Crystal & System & Functional & Remark & Result \\
\hline
amorphous HfO$_{2}$ carrying chemisorbed O-Ru(C$_{6}$H$_{6}$)(chd·H)* (from Ru(C$_{6}$H$_{6}$)(chd) + O-H*, H added to chd), 6.7 OH per nm² & reaction Ru(C6H6)(chd·H)* + H2 → RuH(C6H6)* + chd·H2, cell footprint 1.19 nm², gas pressure set to 10 Pa & transition-state theory on HSE06-D3(BJ)//r²SCAN+rVV10 & not checked against measurements; a lower path may exist; one patch of a glass that a learned potential made; other bonds change too & log10 of the net rate per site in s⁻¹, ignoring competing reactions (150 °C) -3.4; log10 of the net rate per site in s⁻¹, ignoring competing reactions (250 °C) -2.1; log10 of the net rate per site in s⁻¹, ignoring competing reactions (350 °C) -1.2; log10 of the net rate per site in s⁻¹, ignoring competing reactions (450 °C) -0.6 \\
TiN(111) terminated by a full O overlayer where the next N plane would sit, with one H per three O & reaction O-[C6H11]* + HfCl4 → O-HfCl3* + [C6H11]Cl at a full inhibitor layer of 3-hexyne (bound by hexyne + H* → C6H11*; 3.1 per nm²), cell footprint 1.62 nm², gas pressure set to 10 Pa & transition-state theory on optB88-vdW//r²SCAN+rVV10 & not checked against measurements; from a constrained structure, not a true saddle; with estimated vibrations & log10 of the rate constant of the reaction from the adsorbed state in s⁻¹ (250 °C) -31.5 \\